Formula, Symmetry, Case, Theory, Remark, Result
amorphous InGaZnO4 of low density (5.24 g/cm³), -, "In atom (neighbours O at 2.05, 2.07, 2.14, 2.16 and 2.20 Å; nearest metal Zn at 3.04 Å; 5.11 Å from the defect) at an O vacancy with one H 2.5 Å away (charge 0; as H on metal; the missing O was bonded to 1 Ga and 2 Zn; the metals nearest to the vacant site are Ga at 1.7 Å, Zn at 1.8 Å, Zn at 2.2 Å, Ga at 3.5 Å and Zn at 3.6 Å)", LAK on r2SCAN geometries, not checked against measurements; a learned potential made the glass; the isotropic part lacks core polarization; this form is never the stable one in HSE06, ¹¹⁵In Fermi contact hyperfine coupling 44.3 MHz; weakest principal hyperfine coupling to the indium-115 nucleus 41.2 MHz; ¹¹⁵In hyperfine coupling tensor principal component (intermediate in magnitude) 41.9 MHz; ¹¹⁵In HFCC (largest-magnitude principal component) 49.7 MHz
HfSiO4, I41/amd, "Mn on Hf's site, charge +1, spin 2, about Cs symmetry, nucleus: O with 1 Si at 1.64 Å, 1 Mn at 1.89 Å and 1 Hf at 2.19 Å, 1.89 Å from the atom with the most spin, mean of 2 alike", r2SCAN on HSE06 geometries, "the ground state is unsure; the sign means little, as η is near 1", e²qQ/h for ¹⁷O 5.21 MHz
c-boron nitride, -, "B-site Mg (MgB), energetically preferred configuration in each charge state", r2SCAN, not checked against measurements, "lowest eigenvalue of the elastic dipole tensor in charge state +1, with the Fermi level at the VBM (positive for lattice expansion) 22.8 eV; intermediate principal value of the elastic dipole tensor (positive = expansive) for charge state +1, Fermi level at the VBM 23.1 eV; highest principal component of the elastic dipole tensor, P_max (charge state +1, Fermi level at the valence band maximum, positive for expansion of the host) 27.7 eV"
amorphous indium gallium oxide with an atomic In:Ga ratio of 2:1, -, "In atom (bonded to 6 O; 3.66 Å from the defect) at an O vacancy holding one H (charge +1; as H on metal; the missing O was bonded to 2 In and 1 Ga; nearest metals Ga at 1.9 Å, In at 2.1 Å, In at 2.7 Å, In at 3.3 Å and In at 3.5 Å)", HSE06 on r2SCAN geometries, "such values missed their lab check, which had only other elements; a learned potential made the glass", ¹¹⁵In nuclear quadrupole coupling constant (C_Q) 249 MHz
ruthenium(IV) oxide, P4₂/mnm, "fluorine trapped by the oxygen vacancy, F with 3 Ru and 1 O neighbors", r2SCAN, "run without spin, though r2SCAN would give the crystal moments", F Bader charge -0.68 e; Bader atomic volume of fluorine 10.0 Å³
GaN(0001) with OH (θ = 3/4) and H₂O (θ = 1/4) coadsorbed on separate top-layer Ga atoms, -, "C atom (in C6H8N, which has no bond to the surface; bonded to 2 C and N) of reacted aniline (turned into C6H8N (with H from the slab, with no bond to the surface)), adsorbate coverage of 0.95 per nm²", PBEsol ΔSCF on r2SCAN+rVV10 geometries, "its lab check passed, but had no case like this; the slab has an unscreened polarization field; the surface is metastable, as it has a lower form; the slab's own field lowers the top's lines by roughly 0.2 eV against the substrate's; other products may be lower", "C 1s core-level binding energy (CLBE, from the surface's pre-adsorption vacuum level, aligned to one measured peak) 291.24 eV"
Ru(0001) with 1.0 I per nm² on its terrace, -, "etch step *RuI + *I → RuI2(g) (the Ru is an adatom, and takes I from the terrace), 1.01 nm² cell", transition-state theory on r2SCAN+rVV10, not checked against measurements; the initial surface has a lower form; the products lie above the transition state, lg(k/s⁻¹) for passage over the barrier at 25 °C 10.2; lg(k/s⁻¹) for passage over the barrier at 250 °C 11.2; lg(k/s⁻¹) for passage over the barrier at 600 °C 11.7
molybdenum disilicide, I4/mmm, "Mo-site Bi (BiMo), element-rich limits at μi = μi(pure element) or where a vacancy formation energy reaches zero, other compounds neglected", RPBE on r2SCAN geometries, not checked against measurements; may not be converged with the cell's size, "Bi impurity formation energy in the Mo-rich limit, referenced to bulk Bi 7.67 eV; Bi impurity formation energy in the Si-rich limit, referenced to bulk Bi 6.29 eV"
monoclinic hafnia, P2₁/c, "F–Zr defect pair (FO–ZrHf), charge 0, spin 1/2, on the O site with 3 Hf at a mean 2.08 Å, about C1 symmetry, nucleus: Hf with 7 O at 2.05 to 2.28 Å, 3.57 Å from the atom with the most spin", r2SCAN on HSE06 geometries, -, N↑ − N↓ in the atom's Voronoi cell 0.015 electrons
ordered ZnSe₀.₂₅S₀.₇₅, P4̄3m, "S-site C (CS), chemically ordered alloy, growth conditions giving the lowest formation energy, Δμ(C) = 0 eV, Δμ(S) = -1.97 eV with respect to elemental C and S", r2SCAN with HSE06 band edges, not checked against measurements, defect formation energy with EF halfway between the VBM and CBM 3.68 eV
Li/B co-doped rocksalt ZnO with 8.33% Li and 8.33% B on the cation sites, -, "zero stress, one Zn₄₀Li₄B₄O₄₈ special quasirandom structure (SQS)", r2SCAN, not checked against measurements, unit-cell dimension a 4.268 Å
amorphous In-Ga-Zn-O (In:Ga:Zn = 3:2:1), -, "In atom (bonded to 5 O at 2.08 to 2.31 Å), melt-quench model no. 7, without defects", HSE06 on r2SCAN geometries, "such values missed their lab check, which had only other elements; a learned potential made the glass; the sign means little, as η is near 1", ¹¹⁵In nuclear quadrupole coupling constant (C_Q) 267 MHz
CH₃CH(CH₃)NC(CH)NCH(CH₃)CH₃* dissociation to CH₃CH(CH₃)NC(C)NCH(CH₃)CH₃* + H* on the CoSi₂(110) surface exposing both Co and Si, -, -, rev-vdW-DF2, this method missed its lab check, activation barrier relative to the adsorbed reactant 0.39 eV
hydrogen interstitial near the interface between orthorhombic Hf₀.₅Zr₀.₅O₂(100) and amorphous SiO₂, -, "1.8 Å inside a-SiO₂ from interface 1, coordinated by 1 O (q = +1) or 1 Si (q = -1)", HSE06, "one site in one model; a metastable level; the H stays a proton, with its electrons on the stack's own atoms; this method missed its lab check; includes rebonding", frozen-geometry 0 → +1 transition level above the valence-band top of orthorhombic Hf₀.₅Zr₀.₅O₂ 3.02 eV; E_relax after vertical transition (0 → +1) 2.03 eV; mass-weighted displacement ΔQ between charge states +1 and 0 7.6 amu^½ Å
"interstitial O near the SiO₂/Si₀.₇₅Ge₀.₂₅(001) interface, with the Si₀.₇₅Ge₀.₂₅ strained to Si", -, "depth 0.1 Å in Si₀.₇₅Ge₀.₂₅ (interface 1), 2-fold Si coordination for q = 0, 2-fold for q = -2", HSE06, one site in one model; one charge is only metastable; its rebonding leaves an atom further out short of a bond; this method missed its lab check; includes rebonding, defect level above the Si₀.₇₅Ge₀.₂₅ VBM for a change of charge from -1 to 0 with atoms frozen in the initial-state geometry -0.08 eV; E_relax after vertical transition (-1 → 0) 3.55 eV; mass-weighted displacement ΔQ between charge states 0 and -1 12.5 amu^½ Å
bare TiN(100), -, "ordered monolayer of the alcohol C18H38O (R-OH → RO* + ½ H2, R = octadecyl), 3.74 molecules per nm², 1 per cell", r2SCAN+rVV10 on rev-vdW-DF2 geometries, not checked against measurements, monolayer formation energy per molecule from the uncoated substrate and the vapor (negative values favorable) -2.95 eV; φ (uncoated substrate) 2.80 eV
the reaction Al(C2H5)(Cp)* → Al(C2H5)* + (Cp)* on Al-terminated NiAl(100), -, -, RPBE//rev-vdW-DF2, "this method puts whole depositions too far uphill; an adsorbate's ring lies on the surface, and has nearly left its metal", ΔrE for separately adsorbed species -1.35 eV
metathesis reaction B(CH₂CH₃)(CH₃)₂ + Zn(C₂H₅)₂ → B(CH₂CH₃)₂(CH₃) + Zn(C₂H₅)(CH₃) in the gas phase, -, -, CCSD(T)//ωB97X-D3(BJ), not checked against measurements, heat of reaction ΔH at 298 K -10.5 kJ mol⁻¹
GeSe₂ (amorphous), -, "reaction Se-Se + H2 → Se-H + H-Se of one molecule with one Se-Se bond, at one 2.31 Å bond picked for a low transition state and for a low product, with the attacked Se bonded to 1 Se and 1 Ge, and the leaving Se to 1 Se and 1 Ge at an angle of 100° to the bond", r2SCAN on r2SCAN+rVV10 geometries, not checked against measurements; a learned potential made the glass, energy of the molecular precursor state relative to the gas-phase molecule plus the empty glass -0.02 eV
Al3Ir, P63/mmc, "free-standing 0.21 nm thick (11-20) film, 1 atomic layer, 300 K, current along [0001]", PBEsol on rescaled r2SCAN geometries, not checked against measurements; partly reconstructed from the ideal cut, ballistic-limit G/W (chemical potential shift Δμ = -0.2 eV) 2.00 G₀/nm; ballistic-limit G/W (chemical potential shift Δμ = -0.1 eV) 2.85 G₀/nm; ballistic-limit G/W (chemical potential shift Δμ = +0.1 eV) 1.97 G₀/nm; ballistic-limit G/W (chemical potential shift Δμ = +0.2 eV) 2.06 G₀/nm
a-SiO₂ with 4.1 F atoms/nm², -, "etch step (*O)SiF3 + CH3F(g) → *OCH3 + SiF4(g) (CH3F breaking the last Si-O back bond; once the site has reacted with 2 HF), reacting Si initially has nearest neighbors F at 1.56, 1.57 and 1.57 Å and O at 1.60 Å and loses its bond to the one at 1.60 Å, 1.45 nm² cell", r2SCAN+rVV10, "one edge is a state of the slab's back; one patch of a glass that a learned potential made; one site of one small amorphous model; the surface is metastable, as it has a lower form", vacuum-referenced energy of the slab's lowest unoccupied state after reaction and desorption of any volatile product -2.07 eV
single Sc_Si substitution in the top atomic plane of the Si-terminated (021) surface of C49-TiSi₂, -, b the longest axis and a the shortest, RPBE on rescaled rev-vdW-DF2 geometries, the same calculation in rev-vdW-DF2 missed its lab check on pure metals; the real surface would probably be partly covered by its own adatoms, substitution energy of Sc for Si relative to bulk Sc and bulk Si -0.09 eV; segregation energy ΔE_seg referenced to a like site 5.4 Å beneath the surface (negative values favour this site) -1.22 eV
thermal atomic layer deposition of CoAl from CoCl₂ followed by Al(C₂H₅)₃ on the mixed Al/Co-terminated CoAl(110) surface, -, "doses: 10 Pa for 2 s then 100 Pa for 10 s, with 5 s purges", a mean-field microkinetic model on r2SCAN+rVV10//rev-vdW-DF2 (worse than guessing on published processes), "this model missed its lab check; growth may be false or begin too cold, as the functionals may put it too far downhill; growth from the precursor alone may be false; the slab's lower magnetic state isn't used; self-limited growth, off the film's composition, with solid C favoured", "net GPC (Al, 100 °C) 0.00 atoms/nm²; net GPC (Co, 100 °C) 3.2 atoms/nm²"
diamond cubic silicon, -, "C–In defect pair (CSi–InSi), charge 0, spin 1/2, about Cs symmetry, nucleus: Si with 4 Si at 2.34 to 2.36 Å, 2.34 Å from the atom with the most spin, mean of 2 alike", HSE06, the cell is far too small for this state; the isotropic part lacks core polarization, isotropic hyperfine interaction with the ²⁹Si nucleus -1.49 MHz; ²⁹Si anisotropic HFCC A_aniso (A∥ = A_iso + 2A_aniso) -4.37 MHz
amorphous In-Ga-Zn oxide (In:Ga:Zn = 2:1:2), -, "O atom (bonded to 2 In and 1 Zn; to 2 In, 1 Ga and 1 Zn without the defect; 3.42 Å from the defect) at interstitial H (charge -1; as a hydroxyl; nearest metals In at 2.6 Å, In at 2.7 Å, Ga at 2.7 Å, In at 2.8 Å and In at 3.0 Å)", LAK on r2SCAN geometries, "such values missed their lab check; a learned potential made the glass; it may ionize in a larger cell; metals trap two of the electrons, and in HSE06 such forms are almost never as stable as charge +1; includes a lasting rearrangement of the glass", ¹⁷O C_Q 4.18 MHz
H at the symmetric Σ9 (114)[11̄0] tilt GB in Cu (fcc), -, 0.92 at/nm² of solute, r2SCAN, this method missed its lab check; a lower structure may exist, "most negative segregation energy among the sites, from the most stable site in bulk Cu (negative = attractive) -0.11 eV"
amorphous indium gallium oxide with an atomic In:Ga ratio of 1:2, -, "Ga atom (bonded to 4 O; 3.86 Å from the defect) at an O vacancy holding one H (charge +1; as H on metal; the missing O was bonded to 1 In and 2 Ga; nearest metals Ga at 1.8 Å, Ga at 1.9 Å, In at 2.1 Å, Ga at 3.0 Å and Ga at 3.3 Å)", r2SCAN, such values missed their lab check; a learned potential made the glass, ⁷¹Ga quadrupole coupling constant (C_Q) -20.6 MHz; η (EFG) 0.59
N on O's site with added F near the interface of amorphous SiO2 on amorphous InGaZnO4, -, 1.3 Å into the amorphous InGaZnO4 from interface 1, HISS, one site in one model; includes a wider rearrangement of the stack; an unsure charge correction; its depth differs with its charge; not checked against measurements, "binding energy with respect to atomic F (positive = exothermic binding), q = +6 → +6 5.31 eV; binding energy with respect to atomic F (positive = exothermic binding), q = +4 → +4 4.76 eV; binding energy with respect to atomic F (positive = exothermic binding), q = +3 → +3 4.08 eV; binding energy with respect to atomic F (positive = exothermic binding), q = +2 → +2 4.47 eV; binding energy with respect to atomic F (positive = exothermic binding), q = +1 → +1 5.25 eV; binding energy Eb referenced to an isolated F atom, positive for a bound state, for the Fermi level at the valence band maximum of amorphous InGaZnO₄ 3.14 eV"
first reaction intermediate in the H₃O⁺-assisted hydrolytic scission of the Si–O linkage of Si(OSiH₃)F₂–OSiH₃ (modelling SiO₂) in water, -, "2 further explicit waters, etchant at 1 mol/L, associative path; at this point: adduct", B3LYP-D4/C-PCM, -, Si–O_LG distance (LG: leaving group) 1.667 Å
polar orthorhombic (Pca21) Hf0.75Zr0.25O2 with Ti on 3.12% of the cation sites, -, "stress-free, one quasi-random Hf23Zr8TiO64 cell", LDA, not checked against measurements, unit-cell dimension a 5.184 Å; unit-cell dimension along the b axis 4.977 Å; lattice parameter c 4.998 Å
ordered Hf₀.₅Zr₀.₅O₂, Pc, "Al–Si defect pair (AlHf–SiHf), polar orthorhombic phase, Hf and Zr in alternate (001) planes, charge 0, spin 1/2, about C1 symmetry, nucleus: O with 2 Hf at 2.04 to 2.13 Å and 1 Zr at 2.15 Å, 4.85 Å from the atom with the most spin", HSE06, "a lower, rearranged state exists", p-orbital spin population in the atom's PAW sphere 0.013 electrons
BAs (F-43m) with S on 1.56% of the As sites (5.7×10²⁰ cm⁻³), -, "periodic array of neutral dopants, at the undoped r2SCAN lattice, no spin-orbit coupling", TASK on r2SCAN geometries, the same calculation in HSE06 missed its lab check, "Drude effective mass of the dopant-free host with as many conduction electrons, modelled with rigid bands 0.312 m_0; bare plasma frequency ωp of the pristine host under rigid-band n-type doping to the same carrier density 1.59 eV"